{"formula": "HfZrO4", "sg": "P-1", "case": "Mg on Zr's site, an ordered alloy", "xc": "r2SCAN meta-GGA", "d_min(Mg–O), q = 0 [Å]": 2.05, "magnesium displacement from the lattice site in the 0 charge state [Å]": 0.24, "d_min(Mg–O), q = -1 [Å]": 2.01, "magnesium displacement from the lattice site in the -1 charge state [Å]": 0.18}